DFT results

Q: What does DFT-r2SCAN give for a (011̄2) slab of Cu₃Si₂ in R3̄m?
A: The work function φ is 4.23 eV.

Task: estimate the r²SCAN+rVV10 result for BaGe₂Se₅ in Fd3̄m.
Answer: formation energy -0.86 eV/atom

Q: What does a learned potential, harmonic, on a structure that the potential relaxed and DFT didn't give for TlHg₄Pd₃Na in P6/mmm (element: Na)?
A: The lowest zone-center optical phonon frequency (MLIP, imaginary shown as negative) is 33 cm-1, the ω_max(Γ) (MLIP, no LO-TO splitting) is 231 cm-1, the lowest phonon frequency at cell-doubling wavevectors from a machine-learning potential (negative if imaginary) is 10 cm-1, the MLIP minimum phonon frequency ω_min (negative if imaginary, otherwise 0) is 0 cm-1, the maximum phonon frequency (machine-learning potential) is 231 cm-1 and the average phonon frequency from a machine-learning interatomic potential is 96 cm-1.

Task: estimate the Meep, on r²SCAN with the gap of HSE06 result for delafossite CuRhO2 in R-3m (gap: HSE06, wavelength: 365, period: 100, width: 30, height: 150).
Answer: WGP extinction ratio at 365 nm 15.6 dB and pass-axis transmittance of the wire grid at 365 nm 73 %

Q: What does DFT-r2SCAN give for Nb₃BaO₆ in P6̄2m?
A: The net magnetization is 0.00 μ_B/atom.

Q: What does DFT-r2SCAN give for BeZnSiO₄ in R3̄?
A: The net magnetization is 0.00 μ_B/atom.

Task: estimate the DFT-r2SCAN result for a (0001) slab of Os₂CaO₆ in P3̄1m.
Answer: ionization potential (IP) 5.80 eV

Task: estimate the DFT-r2SCAN result for ScBiS₃ in Pnma.
Answer: bulk modulus B 72 GPa

Task: estimate the DFT-HSE06 result for LaZnAlP2O in R3m (temperature: 300).
Answer: BTE-predicted c-direction phonon thermal conductivity κph at room temperature in HSE06 7.56 W/m·K

Task: estimate the r²SCAN+rVV10 result for Rh₃AlCo₂S₈ in P4₃32.
Answer: formation energy -0.74 eV/atom

Q: What does DFT-r2SCAN give for CuNi₄Fe in C2/m?
A: The volume per atom is 10.8 A^3/atom.

Q: What does r²SCAN+rVV10 give for LaIn14As in P4/mmm?
A: The net magnetization is 0.00 μ_B/atom.

Q: What does an independent-particle absorption spectrum (r²SCAN, shifted to HSE06's gap) give for Si13F42 in Pm?
A: The theoretical energy of the absorption threshold above the fundamental gap is 0.00 eV, the refractive-index anisotropy at 589 nm is 0.212 and the n(589 nm) is 1.37.

Task: estimate the DFT-r2SCAN result for monocalcium gallate in Fd3̄m (temperature: 300, carriers: electrons, doping: 19).
Answer: AMSET electron mobility along the second-best axis at room temperature 198 cm2/V·s, ratio of POP to total scattering rate for electrons in the pristine crystal at room temperature 96 %, Fröhlich scattering rate for electrons in the pristine material at room temperature 26.3 per ps, electron mobility at n = 10¹⁹ cm⁻³ and 300 K (AMSET) 132 cm2/V·s, σ (AMSET, ne = 10¹⁹ cm⁻³, T = 300 K) 211 S/cm and maximum n-type power factor along the best axis at room temperature (AMSET) 3.7 μW/(cm K²)

Q: What does DFT-r2SCAN give for the (221) surface of L12 ZrAl3 in Pm-3m?
A: The work function φ is 4.16 eV.
In the lab, ZrAl3 (phase not stated) shows a work function of 3.31 eV (1400 K, approximate).

Task: estimate the DFT-r2SCAN result for Pd₄BH₃ in Pbam.
Answer: volume per atom 9.7 A^3/atom

Task: estimate the DFT-r2SCAN result for W₃O₇N in Amm2.
Answer: minimum principal-axis plasma energy ħω_p,min 1.57 eV, intermediate-to-maximum principal plasma frequency ratio 0.79, solar absorptivity of a planar surface 65 %, light transmittance τv of a layer of thickness 200 nm under daylight illumination 20 %, Q_LSP (−ε′/ε″) at 555 nm 0.00 and reflectance R at λ = 555 nm 12 %

Q: What does DFT-PBEsol give for Mg₂CaSi₄As₆ in P312?
A: The bulk modulus B is 64 GPa.

Q: What does r²SCAN+rVV10 give for Ga₂RbCsO₄ in Pbca?
A: The volume per atom is 16.8 A^3/atom.

Q: What does DFT-r2SCAN give for In₂AgLiTe₄ in Pc?
A: The volume per atom is 33.8 A^3/atom.

Task: estimate the DFT-r2SCAN result for Na₅As₃ in P4/mmm.
Answer: calculated density 3.30 g/cm3, E_hull (compound itself excluded from the hull) 191 meV/atom, cohesive energy of the solid 2.10 eV/atom and electronic density of states at the Fermi level N(EF) 0.42 per eV per atom

Task: estimate the DFT-r2SCAN result for Mo₉Si₇ in I4̄2m.
Answer: volume per atom 14.0 A^3/atom

Task: estimate the r²SCAN+U result for InFeO₃ in Pnma.
Answer: shear elastic modulus 82 GPa and Young's modulus 216 GPa

Task: estimate the an optimally tuned hybrid (PBE-based) result for Tl₂Si₂O₅ in Pbcn.
Answer: tuned SR EXX fraction 52.3 % and spread of the Wannier function used for tuning 2.02 Å²